Computed values

When the reaction Mo(CH2CHCH2)Cp(CO)2(g) + 5/2 N2H4(g) → Mo(s) + CH2CCH2(g) + 5 HCN(g) + 2 CO(g) + 11/2 H2(g) is calculated with ωB97M-V with measured sublimation enthalpies (remark: this method missed its lab check), the reaction enthalpy at 298 K is 5.71 eV. When the reaction Ru(PhEt)(chd)(g) + 28 H2O(g) → Ru(s) + 14 CO2(g) + 37 H2(g) (PhEt: ethylbenzene, chd: 1,3-cyclohexadiene) is calculated with ωB97M(2) with measured sublimation enthalpies (remark: the same calculation in ωB97M-V missed its lab check), the reaction enthalpy at 298 K is 11.32 eV.